Simulation summary

DFT (LDA) gives Al1 Cu2 In1 S2 Se2 (space group P1) (remark: doubtful: it includes the strain energy of another functional's geometry) an alloy formation enthalpy from the I-4 parent compounds Cu2InAlS4 and Cu2InAlSe4 of 2.852 meV per atom.